Compound, Space group, System, Method, E_m(V_Li) along the lowest-barrier path [eV]
cubic Li5GaF8, "P4332, no. 212", "ion: Li, by: vacancy, directions: 1", "r2SCAN (on a learned potential's structures, which DFT didn't relax again where its forces were small, with any size correction from that potential's own relaxations)", 0.19